Simulation summary

H/Ru(0001) (1 ML, fcc hollow), surface Ru atom (bonded to 3 H and 9 Ru, and to C of the adsorbate; 0.3 Å above the adsorbate-free surface's top heavy atom) beside intact adsorbed CF3, coverage 0.99 per nm²
functional: PBEsol ΔSCF on r2SCAN+rVV10 geometries
remark: its lab check passed, but had no case like this; at best metastable, as a reacted form is lower
core-level Ru 3d5/2 binding energy (from the Fermi level, calibrated to one measured line): 279.89 eV
core-level Ru 3d5/2 binding-energy shift (relative to the substrate's own line): -0.10 eV